DFT results

Calculations on the etch step (*Ge)2GeBr2 + HBr(g) → (*Ge)GeBr3 + *GeH (HBr breaking the Ge-Ge back bond; once the site has reacted with 1 HBr) on H-terminated Ge(111) (one H per surface Ge atom) (1.25 nm² supercell) with transition-state theory on RPBE//r2SCAN+rVV10 (remark: r2SCAN+rVV10 missed its lab check on barriers) yield a log10 of the rate of crossing the barrier in s⁻¹ (from the gas at 1 Torr, per free site, 25 °C) of -27.9, a log10 of the rate of crossing the barrier in s⁻¹ (from the gas at 1 Torr, per free site, 250 °C) of -14.5 and a log10 of the rate of crossing the barrier in s⁻¹ (from the gas at 1 Torr, per free site, 600 °C) of -7.2.
With transition-state theory on HSE06-D3(BJ)//r2SCAN+rVV10 with a ωB97M-V cluster correction, we obtain for the etch step (*O)3Si(OH) + HF(g) → (*O)2SiF(OH) + *OH (HF breaking the Si-O back bond, with a neighbouring group of the surface as the proton's relay) on α-quartz SiO2(10-10) with 7.6 vicinal silanols per nm² (1.31 nm² cell) (remark: r2SCAN+rVV10 missed its lab check on barriers) a log10 of the rate of crossing the barrier in s⁻¹ (from the gas at 1 Torr, per free site, 25 °C) of -25.4, a log10 of the rate of crossing the barrier in s⁻¹ (from the gas at 1 Torr, per free site, 250 °C) of -13.8, a log10 of the rate of crossing the barrier in s⁻¹ (from the gas at 1 Torr, per free site, 600 °C) of -7.5, a log10 of the rate constant of crossing the barrier in s⁻¹ (from the adsorbed state, 25 °C) of -25.2, a log10 of the rate constant of crossing the barrier in s⁻¹ (from the adsorbed state, 250 °C) of -9.3 and a log10 of the rate constant of crossing the barrier in s⁻¹ (from the adsorbed state, 600 °C) of -0.8.